Computed values

- MgSn2S4 [Fd-3m]: r²SCAN difference in %R between polarizations (λ = 633 nm) 0 points, mean interband contribution to Im ε between 800 and 2500 nm 0.0, average 700–1350 nm optical absorption per particle volume for a small spherical nanoparticle in water 14.2 μm² per μm³, average 400–700 nm optical absorption per particle volume for a small spherical nanoparticle in water 4.5 μm² per μm³
- ScTiN2 [R-3m]: r²SCAN difference in %R between polarizations (λ = 633 nm) 7 points, mean interband contribution to Im ε between 800 and 2500 nm 4.5, average 700–1350 nm optical absorption per particle volume for a small spherical nanoparticle in water 17.7 μm² per μm³, average 400–700 nm optical absorption per particle volume for a small spherical nanoparticle in water 22.6 μm² per μm³
- LiCu2Si [Fm-3m]: r²SCAN difference in %R between polarizations (λ = 633 nm) 0 points, a* − b* 61